DFT results

With transition-state theory on optB88-vdW//r²SCAN+rVV10 (no better than guessing on published processes), we obtain for the initial uptake of MoF6 with no inhibitor on bare C54-TiSi2(001) versus amorphous Si3N4 with 4.3 NH2 and 4.3 NH per nm² (precursor partial pressure 10 Pa) (remark: r2SCAN+rVV10 missed its lab check on sticking probabilities; first steps on ideal surfaces, not a film's selectivity; one patch of a glass that a learned potential made; the slab has a lower form; this approach missed its lab check on selectivity; uptake on TiSi2(001) may be too high) a log₁₀ of the uptake-rate ratio of TiSi2(001) to Si3N4 at 250 °C of 0.5 and a log₁₀ of the uptake-rate ratio of TiSi2(001) to Si3N4 at 400 °C of 1.8.